Computed values

| crystal | symmetry | method | calculated bandgap energy [eV] |
|---|---|---|---|
| orthorhombic FrPH4 | Cmcm, #63 | r²SCAN | 2.78 |